DFT results

Calculations on Ba5 O15 Sn4 V1 in Cmmm with PBE+U yield a net magnetization of 0.04 μB per atom.